Mo1 P1 (space group P-6m2, no. 187), suspended (10-10)-oriented film, 1.12 nm in thickness,, 8 atomic planes, different top and bottom terminations (top: P), ordered array of 9.7 O adatoms per nm² on the upper surface by DFT-r2SCAN (remark: this method missed its lab check on elements' work functions) → average work function of the top and bottom surfaces 5.51 eV
N1 Ta1 (space group P-6m2, no. 187), suspended (0001)-oriented film, 1.3 nm in thickness,, 9 atomic planes, Ta termination on each side, ordered N adsorption on the top surface at 6.7 atoms nm⁻² by RPBE on rescaled r2SCAN geometries (remark: this method missed its lab check on elements' work functions) → average work function of the top and bottom surfaces 5.18 eV
initially bare W(110), after adsorbing 1.2 N per nm², 0.85 nm² cell by r2SCAN+rVV10 (remark: this method missed its lab check on level shifts) → work function (WF) 5.01 eV, change in work function from the unmodified surface 0.07 eV
Al1 Ti1 (space group P4/mmm, no. 123), unsupported Ø 0.93 nm nanowire with [110] axial orientation, made, Al6Ti6 repeat unit of 12 atoms, indices of the 4-atom cell by RPBE on rescaled r2SCAN geometries (remark: this method missed its lab check on elements' work functions) → WF 4.00 eV
S-covered Ir(100) at a coverage of 10.2 S atoms/nm², starting from the clean surface, A = 1.18 nm² per surface cell by RPBE//r2SCAN+rVV10 (remark: r2SCAN+rVV10 missed its lab check on level shifts) → work function (WF) 4.94 eV, change in work function from the unmodified surface -0.46 eV
initially bare NiSi(010), in the setting Pnma, whose b is the shortest axis, after adsorbing 14.2 N per nm², 1.13 nm² cell by RPBE//r2SCAN+rVV10 (remark: a rebuilt layer, which a real surface needn't reach; the starting surface has a lower form) → work function (WF) 4.85 eV, change in work function from the unmodified surface 0.30 eV
Pt2Al3 (space group P-3m1), free-standing 1.9 nm thick (10-10) film, 16 atomic layers, both faces Al-terminated by PBEsol on rescaled r2SCAN geometries (remark: this method missed its lab check on elements' work functions) → WF 3.92 eV
initially bare Ag(111), after adsorbing 4.6 S per nm², 0.86 nm² cell by rev-vdW-DF2//r2SCAN+rVV10 (remark: a rebuilt layer, which a real surface needn't reach; r2SCAN+rVV10 missed its lab check on level shifts) → work function (WF) 5.47 eV, change in work function from the unmodified surface 0.73 eV
Al2 Sc1 (space group Fd-3m, no. 227), suspended (110)-oriented film, 0.62 nm in thickness,, 5 atomic planes thick, aluminum outermost on each side by DFT-r2SCAN (remark: this method missed its lab check on elements' work functions; magnetic here, unlike the bulk, perhaps spuriously) → WF 4.58 eV
O-covered Pd(111) at a coverage of 15.3 O atoms/nm², starting from the clean surface, A = 0.79 nm² per surface cell by RPBE//r2SCAN+rVV10 (remark: a rebuilt layer, which a real surface needn't reach; its electronic state is in doubt; r2SCAN+rVV10 missed its lab check on level shifts; r2SCAN+rVV10's magnetism here may be an artefact) → work function (WF) 6.13 eV, change in work function from the unmodified surface 1.11 eV
Br-covered Al(100) at a coverage of 12.6 Br atoms/nm², starting from the clean surface, A = 1.27 nm² per surface cell by RPBE//r2SCAN+rVV10 (remark: a rebuilt layer, which a real surface needn't reach; r2SCAN+rVV10 missed its lab check on level shifts) → work function (WF) 5.26 eV, change in work function from the unmodified surface 1.02 eV
Si2 Ti1 (space group Cmcm, no. 63), unsupported Ø 0.78 nm nanowire with [001] axial orientation, made, 12 atoms per unit cell, composition Ti4Si8 by RPBE on rescaled r2SCAN geometries (remark: this method missed its lab check on elements' work functions) → WF 3.93 eV
Br-covered Nb(110) at a coverage of 6.5 Br atoms/nm², starting from the clean surface, A = 0.92 nm² per surface cell by RPBE//r2SCAN+rVV10 (remark: r2SCAN+rVV10 missed its lab check on level shifts) → work function (WF) 3.89 eV, change in work function from the unmodified surface -0.50 eV
adlayer of CHC on Al-terminated D023-ZrAl3(110), lateral cell area: 1.47 nm² by rev-vdW-DF2 (remark: the surface itself rearranges; may be far too high, as forms that rebuild the surface were set aside) → electron work function at a surface coverage of 12.2 nm⁻² 3.44 eV
I-covered Ru(0001) at a coverage of 4.0 I atoms/nm², starting from the clean surface, A = 0.76 nm² per surface cell by RPBE//r2SCAN+rVV10 (remark: r2SCAN+rVV10 missed its lab check on level shifts) → work function (WF) 4.05 eV, change in work function from the unmodified surface -0.75 eV
Al(CH3) adlayer on the Al/Cu-terminated (001) surface of η2-CuAl (axis setting b < c < a), lateral cell area: 1.23 nm² by rev-vdW-DF2 → electron work function at a surface coverage of 0.8 nm⁻² 4.34 eV, average QTAIM (Bader) charge per adsorbate at 0.8 nm⁻² 0.48 e, electron work function at a surface coverage of 5.7 nm⁻² 4.46 eV, average QTAIM (Bader) charge per adsorbate at 5.7 nm⁻² 0.33 e, electron work function at a surface coverage of 8.1 nm⁻² 4.64 eV, average QTAIM (Bader) charge per adsorbate at 8.1 nm⁻² 0.32 e
Al3 Sc1 (space group Pm-3m, no. 221), suspended (110)-oriented film, 1.3 nm in thickness,, 9 atomic planes, Al termination on each side, ordered H adsorption on the top surface at 4.2 atoms nm⁻² by DFT-r2SCAN (remark: this method missed its lab check on elements' work functions) → average work function of the top and bottom surfaces 4.07 eV
N1 Ta2 (space group P-3m1, no. 164), suspended (01-11)-oriented film, 0.7 nm in thickness,, 9-atomic-layer slab, Ta-terminated on both sides, unrelaxed spacing of 0.18 Å to the subsurface N layer by DFT-r2SCAN (remark: this method missed its lab check on elements' work functions) → WF 3.77 eV